First-principles data

## zinc blende InSb, phosphorus interstitial (P(i))
DD-RSH-CAM results
remark: a lower state may be missing; this method missed its lab check
highest stable charge: 1 e
lowest stable charge: 0.00 e

## wurtzite AlN, aluminum-site magnesium (MgAl)
r2SCAN with HSE06 band edges results
remark: a further charge may be stable; this method missed its lab check
highest stable charge: 0.00 e
lowest stable charge: -1 e

## zinc blende InAs (F-43m), indium-site zirconium (ZrIn)
r2SCAN+rVV10 with HSE06 band edges results
remark: this method missed its lab check
highest stable charge: 1 e
lowest stable charge: 0.00 e

## C (Fd-3m), Ni on C's site
r2SCAN with HSE06 band edges results
remark: this method missed its lab check
highest stable charge: 2 e
lowest stable charge: -2 e

## zinc blende Ge0.5Si0.5, germanium-site bromine (BrGe)
r2SCAN with HSE06 band edges results
remark: a charge may not be stable
highest stable charge: 2 e

## zinc blende BAs, boron-site ruthenium (RuB)
DD-RSH-CAM results
highest stable charge: 1 e
lowest stable charge: -1 e

## 4H-SiC, titanium interstitial (Ti(i))
DFT-HSE06 results
remark: a lower state may be missing; a charge may not be stable; this method missed its lab check
highest stable charge: 4 e

## ZnInGaO4 (R3m), interstitial Li
r2SCAN with HSE06 band edges results
remark: a lower state may be missing
highest stable charge: 1 e
lowest stable charge: 0.00 e

## beta-MoSi2 (P6222), interstitial Al
DFT-HSE06 results
remark: a further charge may be stable; a charge may not be stable; a lower state may be missing; the guest may have taken a host atom's site; this method missed its lab check
highest stable charge: 3 e

## CuAu-ordered Ga0.5Al0.5As (P-4m2), phosphorus interstitial (P(i)), an ordered alloy
DD-RSH-CAM results
remark: a lower state may be missing; a further charge may be stable; this method missed its lab check
highest stable charge: 1 e
lowest stable charge: -1 e

## rutile SnO2 (P42/mnm), interstitial Mn
r2SCAN with HSE06 band edges results
remark: a lower state may be missing; a further charge may be stable
highest stable charge: 4 e
lowest stable charge: 1 e

## ordered Hf0.5Zr0.5O2 (Cmmm), oxygen-site hydrogen (HO), on the 4g site with 1 Hf + 2 Zr neighbours at a mean 2.10 Å
DD-RSH-CAM results
remark: the carriers may be the host's own; a further charge may be stable; this method missed its lab check
highest stable charge: 1 e
lowest stable charge: 0.00 e

## zinc blende CdS (F-43m), carbon interstitial (C(i))
DD-RSH-CAM results
remark: a lower state may be missing; this method missed its lab check
highest stable charge: 4 e
lowest stable charge: 0.00 e

## ordered Ga0.125Al0.875N (Cm), silicon interstitial (Si(i)), an ordered alloy
r2SCAN with HSE06 band edges results
remark: a lower state may be missing
highest stable charge: 4 e
lowest stable charge: -2 e

## α-Si3N4, silicon-site chromium (CrSi), on the 6c site with 4 N neighbours at a mean 1.74 Å
r2SCAN with HSE06 band edges results
remark: a charge may not be stable; the carriers may be the host's own; this method missed its lab check
highest stable charge: 2 e

## cubic AlAs, hydrogen interstitial (H(i))
DFT-HSE06 results
highest stable charge: 1 e
lowest stable charge: -1 e

## alpha-As2Te3 (C2/m), arsenic-site ruthenium (RuAs), on the 4i site with 6 Te neighbours at a mean 2.87 Å
DFT-HSE06 results
remark: a further charge may be stable; this method missed its lab check
highest stable charge: 0.00 e
lowest stable charge: -1 e

## wurtzite ZnO (P63mc), Co on Zn's site
DFT-HSE06 results
remark: this method missed its lab check
highest stable charge: 1 e
lowest stable charge: 0.00 e

## cristobalite-like GeSe2 (I-42d), As on Ge's site
DD-RSH-CAM results
remark: this method missed its lab check
highest stable charge: 1 e
lowest stable charge: -1 e

## N on S's site beside N on S's site in the same plane in free-standing monolayer 2H-MoS2
dielectric-dependent range-separated hybrid r2SCAN results
highest stable charge: 1 e
lowest stable charge: -2 e

## rutile MgF2 (P42/mnm), magnesium-site silicon (SiMg)
DFT-HSE06 results
remark: a further charge may be stable
highest stable charge: 2 e
lowest stable charge: 0.00 e

## anatase TiO2 (I41/amd), titanium-site phosphorus (PTi)
r2SCAN with HSE06 band edges results
remark: this method missed its lab check
highest stable charge: 1 e
lowest stable charge: 0.00 e

## free-standing 2H-WS2 monolayer with Bi at the W site
DFT-HSE06 results
highest stable charge: 1 e
lowest stable charge: -1 e

## tetragonal PbTiO3, titanium-site antimony (SbTi)
r2SCAN with HSE06 band edges results
remark: this method missed its lab check
highest stable charge: 1 e
lowest stable charge: -1 e